Crystal & Symmetry & Case & Functional & Remark & Result \\
\hline
unsupported (101) nanosheet comprising 8 cationic layers of t-HfO$_2$ (P42/nmc) & - & both surfaces with 4 × (2 F in place of one O) per 45 Å² cell each, indexed to a 3.6 Å × 3.6 Å × 5.2 Å cell & LDA on r2SCAN+rVV10 geometries & not checked against measurements; it may have no barrier to the lower form; only metastable & γ$_{surf}$ (mean of both faces, relative to the crystal and free HF and H2O at 0 K) -1.00 J/m2; energy with respect to the bulk monoclinic (P21/c) phase and isolated HF and H$_2$O molecules at 0 K -60.4 meV per cation; energy of the exchange reaction between the bare film and HF, evolving H$_2$O, per O replaced by 2 F (negative if exothermic) -1.727 eV; absolute vacuum-level difference between the two surfaces 0.14 eV \\
nickel monoaluminide (NiAl) & Pm$\bar{3}$m, no. 221 & (2 $\bar{1}$ 1)-oriented surface, unreconstructed, vicinal to Al-ended (100), third lowest-energy edge termination in PBEsol at midway chemical potentials, whose least coordinated atom is Al with 4 neighbours, with 1 more Al atom per period than the crystal and its terraces would have & LDA on rescaled PBEsol geometries & not checked against measurements & γ$_{surf}$ (chemical potentials midway between the pure elements' limits) 2.95 J/m2 \\
Mo3Al & Pm-3n & (100) surface, outer planes as cut: Mo/AlMo2/Mo/AlMo2 at depths of 0.0/1.2/2.5/3.7 Å & rev-vdW-DF2 & not checked against measurements & γ$_{surf}$ (at mid-range chemical potentials) 3.25 J/m2; γ$_{surf}$ (Al-poor limit) 3.22 J/m2; γ$_{surf}$ (Al-rich limit) 3.28 J/m2 \\
β-Ga$_2$O$_3$(010) slab in vacuum (7 cation layers, bulk space group C2/m) & - & indices defined for lattice constants 12.2, 3.0, 5.8 Å, nothing adsorbed & one-shot HSE06 on r2SCAN+rVV10 orbitals and geometries & not checked against measurements; it may have no barrier to the lower form; only metastable & γ$_{surf}$ (mean of both faces) 1.54 J/m2; energy relative to the bulk β (C2/m) phase 474.5 meV per cation \\
isolated slab of 6 cation layers cleaved from bulk rutile SnO$_2$ (P42/mnm) along the (100) plane & - & 1 adsorbed NH$_3$ per face in a 2×1 cell (30 Å²) & LDA on r2SCAN+rVV10 geometries & not checked against measurements & γ$_{surf}$ (mean of both faces, relative to the crystal and free NH3 at 0 K) 0.42 J/m2; E − E(bulk P42/mnm rutile + free NH$_3$) at 0 K 131.8 meV per cation; adsorption energy per NH$_3$ relative to the bare film (negative if favorable) -2.124 eV \\
a free-standing (001) film of 6 cation layers cut from polar orthorhombic (Pca21) Hf0.5Zr0.5O2 & - & polar axis c, Hf and Zr in alternate planes, at -1.5% biaxial strain, with 1 × (OH⁻ added on the positive face and H⁺ added on the negative face) per 26 Å² cell & r2SCAN on r2SCAN+rVV10 geometries & not checked against measurements & γ$_{surf}$ (mean of both faces, relative to the equally strained crystal and free H2O at 0 K) 1.29 J/m2; energy relative to the bulk monoclinic (P21/c) phase without strain and free H2O at 0 K 429.9 meV per cation; E$_{rel}$ of the parent bulk at equal strain (ref. unstrained bulk m-phase, P21/c) 85.7 meV per cation \\
vacuum-separated ZrO$_2$ (100) slab containing 6 cation planes and constructed from the non-centrosymmetric orthorhombic structure (space group Pca2_1) & - & polar axis: c, adsorbed NH$_3$: 2 per face, cell area: 26 Å² & LDA on r2SCAN+rVV10 geometries & not checked against measurements & γ$_{surf}$ (mean of both faces, relative to the crystal and free NH3 at 0 K) 0.21 J/m2; relative energy ΔE taking the bulk m-phase (P21/c) and isolated NH$_3$ at 0 K as zero 95.2 meV per cation; E(parent bulk) − E(monoclinic P21/c bulk) 40.1 meV per cation; adsorption energy per NH$_3$ relative to the bare film (negative if favorable) -1.230 eV \\
Ru & P63/mmc & (01-19) surface, unreconstructed, vicinal to (0001) & RPBE on rescaled PBEsol geometries & not checked against measurements & γ$_{surf}$ 2.62 J/m2 \\
Pd2Si & P-62m & (10-10) surface, outer planes as cut: Pd/Pd2Si/Pd/Si at depths of 0.0/1.5/3.0/3.4 Å & r2SCAN+rVV10//rev-vdW-DF2 & not checked against measurements & γ$_{surf}$ (at mid-range chemical potentials) 2.09 J/m2 \\
NiSi2 & Fm-3m & (210) surface, outer planes as cut: Ni/Si2/Ni/Si2 at depths of 0.0/0.6/1.2/1.8 Å & rev-vdW-DF2 & not checked against measurements; in this method the crystal is unstable against its neighbouring phases & γ$_{surf}$ (at mid-range chemical potentials) 1.58 J/m2; γ$_{surf}$ (Si-poor limit) 1.58 J/m2; γ$_{surf}$ (Si-rich limit) 1.57 J/m2 \\
ZrAl3 & I4/mmm & (001) surface, outer planes as cut: Al2/Al/Zr/Al2 at depths of 0.0/2.2/2.3/4.3 Å, axes: 4.0 × 4.0 × 17.3 Å & RPBE//rev-vdW-DF2 & not checked against measurements & γ$_{surf}$ (at mid-range chemical potentials) 1.36 J/m2 \\
dinickel silicide (Ni$_2$Si) & Pnma, no. 62 & (110)-oriented surface, outer planes as cut: Si/Ni/Ni/Ni at depths of 0.0/0.1/0.5/0.8 Å, axes: 5.0 × 3.7 × 7.0 Å & optB88-vdW//rev-vdW-DF2 & not checked against measurements & γ$_{surf}$ 2.04 J/m2 \\
CuAl2 & I4/mcm & (110) surface, outer planes as cut: Al/Al2/Al/Cu2 at depths of 0.0/1.4/2.7/3.5 Å, axes: 6.0 × 6.0 × 4.9 Å & RPBE//rev-vdW-DF2 & not checked against measurements & γ$_{surf}$ (at mid-range chemical potentials) 1.17 J/m2 \\
freestanding anatase (I41/amd) TiO$_2$ (100) slab with 8 cation layers & - & 2 adsorbed H$_2$O per face in a 2×1 cell (72 Å²) & r2SCAN on r2SCAN+rVV10 geometries & the same calculation in r2SCAN+rVV10 missed its lab check & γ$_{surf}$ (mean of both faces, relative to the crystal and free H2O at 0 K) 0.38 J/m2; adsorption energy per H$_2$O relative to the bare film (negative if favorable) -0.913 eV \\
a free-standing (110) film of 11 cation layers cut from zinc blende (F-43m) GaN & - & indexed on a 4.5 × 4.5 × 4.5 Å cell, bare & r2SCAN+rVV10 & not checked against measurements & γ$_{surf}$ (mean of both faces) 2.26 J/m2; energy relative to bulk wurtzite (P63mc) 380.7 meV per cation; energy of the crystal that it was cut from relative to the bulk wurtzite (P63mc) phase 13.6 meV per cation; absolute vacuum-level difference between the two surfaces 0.00 eV \\
RhSi & Pnma & (102) surface, outer planes as cut: Rh/Si/RhSi/Si at depths of 0.0/0.6/0.9/1.3 Å, axes: 5.6 × 3.1 × 6.4 Å & RPBE//rev-vdW-DF2 & not checked against measurements & γ$_{surf}$ 1.81 J/m2 \\